Calculated properties

ordered Mg0.5Zn0.5Se (space group P-4m2, no. 115), Sr_Mg, alloy with ordered site occupancies by r2SCAN+rVV10 with HSE06 band edges + a polaron self-interaction correction (remark: such peaks were too low in GaN) → emission peak if radiative (electron capture at charge +1) 2.23 eV